Calculated properties

Within r2SCAN+rVV10, a TaSi2(0001)/Sr2NI(0001) junction is found to have a shortest nearest-neighbour distance across the interface of 2.92 Å and a potential step due to the interface dipole of 0.543 eV. Within r2SCAN+rVV10, a Si(111)/CdF2(111) junction is found to have a shortest nearest-neighbour distance across the interface of 1.68 Å.